Simulation summary

Task: estimate the DFT-r2SCAN result for Pd2AuZn4 [I4/mmm, #139].
Answer: principal EFG component V_zz at the Pd site 6.49 ×10²¹ V/m², Pd-site field-gradient asymmetry parameter 0.83, Pd quadrupolar coupling constant C_Q (absolute value) 104 MHz, highest nuclear quadrupole resonance frequency of palladium 28.2 MHz, principal EFG component V_zz at the Zn site 6.92 ×10²¹ V/m² and Zn-site field-gradient asymmetry parameter 0.25

Task: estimate the DFT-r2SCAN result for Cs2KNp3O12 [R-3m, #166].
Answer: principal EFG component V_zz at the Cs site -1.60 ×10²¹ V/m², Cs-site field-gradient asymmetry parameter 0.00, Cs quadrupolar coupling constant C_Q (absolute value) 0.133 MHz, highest nuclear quadrupole resonance frequency of cesium 0.028 MHz, principal EFG component V_zz at the K site 1.11 ×10²¹ V/m² and K-site field-gradient asymmetry parameter 0.00

Q: What does DFT-r2SCAN give for CaLaPd2P2 [P6_3/mmc, #194]?
A: The principal EFG component V_zz at the Ca site is -0.95 ×10²¹ V/m², the Ca-site field-gradient asymmetry parameter is 0.00, the Ca quadrupolar coupling constant C_Q (absolute value) is 0.934 MHz, the highest nuclear quadrupole resonance frequency of calcium is 0.200 MHz, the principal EFG component V_zz at the La site is -1.24 ×10²¹ V/m² and the La-site field-gradient asymmetry parameter is 0.00.

Q: What does r²SCAN+U give for NaPbCrF6 [P-31c, #163]?
A: The principal EFG component V_zz at the Cr site is 0.136 ×10²¹ V/m², the Cr-site field-gradient asymmetry parameter is 0.00, the Cr quadrupolar coupling constant C_Q (absolute value) is 0.493 MHz, the highest nuclear quadrupole resonance frequency of chromium is 0.246 MHz, the principal EFG component V_zz at the F site is 8.42 ×10²¹ V/m² and the F-site field-gradient asymmetry parameter is 0.32.

Task: estimate the r²SCAN+U result for Sc2V2O7 [Fd-3m, #227].
Answer: principal EFG component V_zz at the Sc site -5.03 ×10²¹ V/m², Sc-site field-gradient asymmetry parameter 0.00, Sc quadrupolar coupling constant C_Q (absolute value) 26.8 MHz, highest nuclear quadrupole resonance frequency of scandium 5.73 MHz, principal EFG component V_zz at the V site -4.63 ×10²¹ V/m² and V-site field-gradient asymmetry parameter 0.00

Task: estimate the r²SCAN+rVV10 result for AuSbS2 [P-1, #2].
Answer: principal EFG component V_zz at the Sb site -23.0 ×10²¹ V/m², Sb-site field-gradient asymmetry parameter 0.53, Sb quadrupolar coupling constant C_Q (absolute value) 302 MHz and highest nuclear quadrupole resonance frequency of antimony 86.4 MHz

Q: What does DFT-r2SCAN give for LaIr6Ge4 [P-6m2]?
A: The principal EFG component V_zz at the La site is -7.24 ×10²¹ V/m², the La-site field-gradient asymmetry parameter is 0.00, the La quadrupolar coupling constant C_Q (absolute value) is 36.1 MHz and the highest nuclear quadrupole resonance frequency of lanthanum is 7.73 MHz.

Task: estimate the r²SCAN+rVV10 result for AgCd2GaSe4 [Cm, #8].
Answer: principal EFG component V_zz at the Ag site 4.41 ×10²¹ V/m², Ag-site field-gradient asymmetry parameter 0.67, principal EFG component V_zz at the Ga site -5.55 ×10²¹ V/m², Ga-site field-gradient asymmetry parameter 0.07, Ga quadrupolar coupling constant C_Q (absolute value) 23.0 MHz and highest nuclear quadrupole resonance frequency of gallium 11.5 MHz

Task: estimate the DFT-r2SCAN result for Y2RhIrSi2 [Pmc2_1, #26].
Answer: principal EFG component V_zz at the Rh site 4.87 ×10²¹ V/m² and Rh-site field-gradient asymmetry parameter 0.62

Task: estimate the DFT-r2SCAN result for Ca2TiPt3Si4 [P-4m2, #115].
Answer: principal EFG component V_zz at the Ca site 1.00 ×10²¹ V/m², Ca-site field-gradient asymmetry parameter 0.51, Ca quadrupolar coupling constant C_Q (absolute value) 0.989 MHz, highest nuclear quadrupole resonance frequency of calcium 0.206 MHz, principal EFG component V_zz at the Ti site 1.01 ×10²¹ V/m² and Ti-site field-gradient asymmetry parameter 0.00

Task: estimate the DFT-r2SCAN result for SrSnSi3O9 [P-6c2, #188].
Answer: principal EFG component V_zz at the Sr site 7.89 ×10²¹ V/m², Sr-site field-gradient asymmetry parameter 0.00, Sr quadrupolar coupling constant C_Q (absolute value) 58.2 MHz, highest nuclear quadrupole resonance frequency of strontium 9.70 MHz, principal EFG component V_zz at the Sn site -0.20 ×10²¹ V/m² and Sn-site field-gradient asymmetry parameter 0.00

Q: What does r²SCAN+rVV10 give for KLi(NH2)2 [Pnma, #62]?
A: The principal EFG component V_zz at the K site is -0.87 ×10²¹ V/m², the K-site field-gradient asymmetry parameter is 0.77, the K quadrupolar coupling constant C_Q (absolute value) is 1.27 MHz, the highest nuclear quadrupole resonance frequency of potassium is 0.694 MHz, the principal EFG component V_zz at the Li site is -0.049 ×10²¹ V/m² and the Li-site field-gradient asymmetry parameter is 0.12.